TiGe3O8 (P2/m, monoclinic), neutral vacant germanium site (site 1 of 2), 48 atoms/cell
functional: HSE06
calculated largest spacing between adjacent energy levels near the Fermi level: 1.572 eV
calculated E_LUMO − E_HOMO: 0.000 eV
maximum spin magnetic moment on a single atom: 0.799 μB

Sc2IrBiO8 (Cmmm), neutral Ir-on-Sc antisite, 24-atom cell
functional: r2SCAN+rVV10
remark: not the ground state
calculated largest spacing between adjacent energy levels near the Fermi level: 0.275 eV
calculated E_LUMO − E_HOMO: 0.066 eV

InGa7PSb7 (Cm, monoclinic), substitutional aluminum on the gallium site (site 6 of 7), 1 of 14 replaced
functional: PBE0
calculated largest spacing between adjacent energy levels near the Fermi level: 1.443 eV
calculated E_LUMO − E_HOMO: 1.443 eV

CsAg3F6 (P1), Hg substituting for Ag (site 1 of 3), 1 in 9
functional: HSE12s
remark: doubtful
calculated largest spacing between adjacent energy levels near the Fermi level: 2.782 eV